| Crystal | Space group | Case | Functional | Remark | Result |
|---|---|---|---|---|---|
| shorted thin-film capacitor of wurtzite-structured Al₀.₆₇Sc₀.₃₃N(0001) with Ru-terminated RuAl(001) as top and bottom electrodes | - | 8 cation planes thick, ordered alloy with zigzag chains of the rarer cation, CsCl-type RuAl strained to fit the film, abrupt single-domain model | r2SCAN+rVV10 | not checked against measurements; the electrode is strained by up to 5.5% | out-of-plane polarization in the film's middle as a share of the bulk's 96 % |
| MoSi₂(110) surface step HCO(a) → CO(a) + H(a) (tetragonal phase, Mo/Si-terminated) | - | - | r2SCAN+rVV10//rev-vdW-DF2 | the same calculation in rev-vdW-DF2 missed its lab check | activation barrier from the adsorbed reactant 1.20 eV |
| a-In₂O₃ | - | In atom (bonded to 6 O; to 5 O without the defect; 2.71 Å from the defect) at interstitial H (charge -1; as a hydroxyl; nearest metals In at 2.7 Å, In at 2.9 Å, In at 2.9 Å, In at 3.0 Å and In at 3.2 Å) | HSE06 on r2SCAN geometries | such values missed their lab check, which had only other elements; a learned potential made the glass; the structure isn't a minimum in HSE06; it may ionize in a larger cell; metals trap two of the electrons, and in HSE06 such forms are almost never as stable as charge +1; includes a lasting rearrangement of the glass | quadrupole coupling C_Q of ¹¹⁵In 155 MHz |
| α-cristobalite SiO2(101) with 4.9 F per nm² | - | ligand transfer F* + SiCl4 → Cl* + SiFCl3, which hands Cl to a top Si atom (originally bonded to 3 O and 1 F), 1.63 nm² cell | HSE06-D3(BJ)//r2SCAN+rVV10 | not checked against measurements | adsorption energy before reaction (negative if bound) -0.42 eV; reaction energy (from the separated reactants to the separated products) -0.02 eV; reaction energy (from the separated reactants to the adsorbed products, before desorption) -0.46 eV; desorption energy of the gaseous product 0.44 eV |
| isolated S⁰–La⁰ atom pair | - | lowest electronic state found, classical scattering by the repulsive part of the potential, by centre-of-mass energy | scalar-relativistic Hartree-Fock | not checked against measurements | momentum-transfer cross section (at 100 eV) 4.80 Å²; momentum-transfer cross section (at 300 eV) 2.84 Å²; momentum-transfer cross section (at 1000 eV) 1.37 Å²; momentum-transfer cross section (at 3000 eV) 0.660 Å² |
| VF5 | Pnma | - | r2SCAN+rVV10//rev-vdW-DF2 | not checked against measurements; has imaginary modes | harmonic free energy of formation at 200 °C (from solid V and F2 gas at 1 bar) -2.619 eV/atom; harmonic free energy of formation at 300 °C (from solid V and F2 gas at 1 bar) -2.556 eV/atom; harmonic free energy of formation at 400 °C (from solid V and F2 gas at 1 bar) -2.493 eV/atom |
| single Ti atom on unsupported 1H-phase MoTe₂ monolayer with one Mo atom removed | - | where it lands, in a periodic sheet of 62 atoms | HSE06+rVV10 on r2SCAN+rVV10 geometries | - | highest filled level relative to the vacuum (on the atom's side) -4.74 eV; lowest empty level relative to the vacuum (on the atom's side) -3.94 eV |
| amorphous 2:2:1 indium-gallium-zinc oxide | - | O atom (bonded to 2 In and 2 Zn at 2.04 to 2.15 Å), defect-free, quenched sample 5 | r2SCAN with semicore states | such values missed their lab check; a learned potential made the glass | quadrupole coupling C_Q of ¹⁷O 4.04 MHz |
| gas-phase reaction PH₂(SiH₃)⁻ → PH(SiH₃) + H⁻ | - | - | ωB97M-V//ωB97X-D3(BJ) | not checked against measurements; the ion is at best metastable | dissociation energy at 0 K 2.09 eV |
| Sr4In2N | I41/amd | r2SCAN structure | LAK | - | ballistic conductance per area (across the (001) plane) 0.0496 ×10¹⁵ S/m²; ballistic conductance per area (across the (100) plane) 0.219 ×10¹⁵ S/m²; ballistic conductance per area (across the (110) plane) 0.231 ×10¹⁵ S/m²; ballistic conductance per area (across the (101) plane) 0.217 ×10¹⁵ S/m²; ballistic conductance per area (across the (111) plane) 0.230 ×10¹⁵ S/m² |
| gaseous thd⁺ | - | singlet, rearranged, cation of: the neutral radical of the 2,2,6,6-tetramethyl-3,5-heptanedionato ligand | ωB97X-D3(BJ) | - | zero-point energy 7.684 eV |
| uncovered (111) face of copper | - | surface Cu atom (bonded to 9 Cu, and to Br of the adsorbate; level with the adsorbate-free surface's top heavy atom; one of 10 alike) beside reacted GeBr4 (split into Br2Ge (on Cu) and 2 × Br (on Cu)), coverage 1.14 per nm² | PBEsol ΔSCF on r2SCAN+rVV10 geometries | its lab check passed, but had no case like this; other products may be lower | core-level Cu 2p3/2 binding energy (from the Fermi level, calibrated to one measured line) 932.62 eV; core-level Cu 2p3/2 binding-energy shift (relative to the substrate's own line) -0.19 eV |
| SiCl₂CH₃* decomposition to SiClCH₃* + Cl* on the Si termination of C49-TiSi₂(021) in the a < c < b cell setting | - | - | harmonic transition-state theory on RPBE//rev-vdW-DF2 | the saddle is mainly another motion than the bond's breaking | log10 of the forward rate constant in s⁻¹ (200 °C) 6.4; log10 of the forward rate constant in s⁻¹ (300 °C) 7.4; log10 of the forward rate constant in s⁻¹ (400 °C) 8.1; log10 of the backward rate constant in s⁻¹ (300 °C, per site at unit coverages) 4.3 |
| MoO(C₂H₅)Cl₃ adsorbate on Mo(110) | - | - | rev-vdW-DF2 | some starts fell apart, so it may be short-lived | Mo-O bond length within the adsorbate 1.96 Å |
| beta-Si3N4 | P63/m | Sc on Si's site, charge -1, no free-carrier scattering, 1e20 defects/cm³, averaged over directions | PBEsol (partly with r2SCAN force constants) + T-matrix and Boltzmann transport | the same calculation in r2SCAN missed its lab check on dopants that give free carriers; the defect's scattering is probably a little low; this method makes the pure crystal's conductivity far too high | lattice thermal conductivity at 200 K 92.6 W/(m K); lattice thermal conductivity at 400 K 53.9 W/(m K); lattice thermal conductivity at 600 K 39.2 W/(m K) |
| the aqueous cleavage of the Hf-N bond of Hf(OH)3-NH2 (a cluster model of the oxidised surface of a nitride of Hf) by F⁻ | - | 3 further explicit waters, etchant at 1 mol/L, a path on which the metal first binds the new group | ωB97M-V/SMD//B3LYP-D4 | this method missed its lab check; includes the metal's uptake of water; the metal may hold too few waters | Gibbs energy of the reactant complex relative to the separated reactants (25 °C) -109.4 kJ/mol; Gibbs energy of the first transition state relative to the separated reactants (Hf-F forms, 25 °C) -80.7 kJ/mol; Gibbs energy of the intermediate relative to the separated reactants (with the bond whole and a new group other than water on the metal, 25 °C) -146.5 kJ/mol; Gibbs energy of the second transition state relative to the separated reactants (Hf-N breaks, 25 °C) -100.6 kJ/mol; Gibbs energy of the product complex relative to the separated reactants (25 °C) -129.6 kJ/mol |